DFT results

HSE06 predicts that lithium yttrium scandium oxide (Li2YScO4) (No. 26) has a theoretical electronic band gap of 6.06 eV.
HSE06 gives AgInI2 (I4/mcm) a theoretical electronic band gap of 1.16 eV.
HSE06 predicts that MgI2 (Pbcn) has a theoretical electronic band gap of 3.15 eV.
r2SCAN+U predicts that grattarolaite (Fe3O7P) has a theoretical electronic band gap of 2.76 eV.
r²SCAN gives titanium niobium nitride (TiNbN3) (No. 63) a theoretical electronic band gap of 0.00 eV.
HSE06 predicts that Cs2LaIO6 (P63mc) has a theoretical electronic band gap of 4.25 eV.
r2SCAN+U gives manganese fluoride (MnF3) (No. 12) a theoretical electronic band gap of 0.36 eV.
HSE06 predicts that lithium magnesium indium selenide (LiMg2InSe4) (No. 31) has a theoretical electronic band gap of 3.11 eV.